Computed values

compound	case	method	remark	gallium-71 quadrupolar coupling C_Q [MHz]
non-crystalline InGaZnO4	Ga atom (bonded to 5 O at 1.86 to 2.14 Å), defect-free quenched configuration #7	HSE06 on r2SCAN geometries	such values missed their lab check; a learned potential made the glass	20.2